At the ωB97M-V//ωB97X-D3(BJ) level, the gas-phase insertion SiH(CH3)3 + SiH2 → CH3SiH2SiH(CH3)CH3 shows an Eckart tunneling coefficient of the highest-lying transition state at 100 °C of 1.1, an Eckart tunneling coefficient of the highest-lying transition state at 200 °C of 1.1, an Eckart tunneling coefficient of the highest-lying transition state at 300 °C of 1 and an Eckart tunneling coefficient of the highest-lying transition state at 400 °C of 1.
According to PBE0-D4//rev-vdW-DF2, the sublimation 1/2 Ga2(C7H17N2O)2(Me)4(s) → GaC9H23N2O(g) (C7H17N2O has SMILES CN(C)CC([O-])CN(C)C) (molecular crystal, space group P-1, 1 formula unit per primitive cell, hypothetical packing copied from the In analogue, an ordered model of a disordered crystal) (remark: the same calculation in rev-vdW-DF2 missed its lab check on differences between like compounds) has a static sublimation energy without vibrational contributions of 108.2 kJ mol⁻¹ and a Δ_subH at 298 K (approximated by static Δ_subE − 2RT) of 103.2 kJ mol⁻¹.
According to r2SCAN+rVV10, P42/nmc tetragonal HfO2, Sc on 6.25% of cation sites, compensating O vacancies on 1.56% of O sites (clamped to the polar phase's (111) plane at +3% biaxial strain, in its own lowest orientation, one quasi-random Hf30Sc2O63 cell) (remark: the tetragonal cell is distorted, and is tetragonal only on average) has a density ρ of 9.904 g cm⁻³ and an ω_eff of the polar phonons of 256 cm^-1.
At the r2SCAN+rVV10//rev-vdW-DF2 level, the reaction Co(EtCp)2* → Co(cyclo[C(CHCH3)CHCHCHCH])(EtCp)* + H* on Si-terminated CoSi2(111) (remark: this method puts whole depositions too far uphill) shows a reaction energy with each species adsorbed separately of -0.13 eV.